CH$_2$C(C)C(C)CH$_2$_ad → 2 CH$_2$CC_ad on Ru(10$\bar{1}$5); rev-vdW-DF2 (remark: not checked against measurements); reaction energy for separately adsorbed reactants and products -0.51 eV